r2SCAN meta-GGA run on Ti₅N₂ (11-1) surface in C2/c finished: WF = 3.37 eV
r2SCAN meta-GGA run on Cu2Al3 in P-3m1, (11-20) surface finished: WF = 4.56 eV